Simulation summary

rev-vdW-DF2 run on amorphous SiO2 with 4.1 OH per nm², band of the O-H stretch of hydrogen-bonded OH bonded to Si (the higher in wavenumber of 2 such; one mode per cell) at the reacting site before the step O-H* + SiMe3(NEt2) → O-SiMe2(NEt2)* + CH4, 1.5 nm² cell (remark: such values missed their lab check in r2SCAN+rVV10; one small patch, and a learned potential made the glass) finished: harmonic wavenumber = 3445 cm-1